otherwise H-passivated Si(110) surface, reaction SiH3Cl(g) → SiH2Cl* + H* (dissociative adsorption) at two top atoms that surface each other across a trough (bare Si and bare Si), periodic surface cell, 1.25 nm² | r2SCAN+rVV10 | bond distance of the new Si-Si bond in the product state 2.36 angstrom | d_H-Si (new bond, final state) 1.49 angstrom